* a free-standing (111) film of 6 cation layers cut from polar orthorhombic (Pca21) ZrO2, polar axis c, 1×2 cell, with 2 × (OH⁻ added on the positive face and H⁺ added on the negative face), doped with 1 Si for Zr per 92 Å² cell, dopants in the outermost cation layer at the polarization's positive face: r2SCAN on r2SCAN+rVV10 geometries (remark: not checked against measurements; includes a lasting rearrangement of the host) Si substitution energy referenced to α-cristobalite (taken up) and monoclinic ZrO2 (given off) 0.595 eV per Si
* slab model of the orthorhombic Pca21 HfO2 (111) surface (free-standing, 6 cation layers), polar axis c, with 1 × (OH⁻ added on the positive face and H⁺ added on the negative face), doped with 1 Si for Hf per 45 Å² cell, dopants in the outermost cation layer at the polarization's positive face: PBEsol on r2SCAN+rVV10 geometries (remark: not checked against measurements) Si substitution energy referenced to α-cristobalite (taken up) and monoclinic HfO2 (given off) 0.793 eV per Si
* free-standing Hf0.5Zr0.5O2 slab (parent phase: tetragonal P42/nmc, orientation: (101), cation layers: 6), indexed on a 3.6 × 3.6 × 5.2 Å cell, Hf and Zr in alternate planes, 1×2 cell, bare, doped with 1 Si for Hf per 90 Å² cell, dopants in the second cation layer at the face with the lower vacuum level before doping: LDA on r2SCAN+rVV10 geometries (remark: not checked against measurements) Si substitution energy referenced to α-cristobalite (taken up) and monoclinic HfO2 (given off) 0.583 eV per Si, change in vacuum level difference upon doping (initially higher-E_vac face minus initially lower-E_vac face) 0.18 eV
* a free-standing (110) film of 6 cation layers cut from rutile (P42/mnm) GeO2, 2×1 cell, bare, doped with 1 Si for Ge per 36 Å² cell, dopants in the second cation layer: PBEsol on r2SCAN+rVV10 geometries (remark: not checked against measurements) solution energy (taking up α-cristobalite and giving off rutile GeO2) 0.337 eV per Si, vacuum-level offset of the doped film minus that of the undoped film (dopant-side face relative to the opposite face) 0.06 eV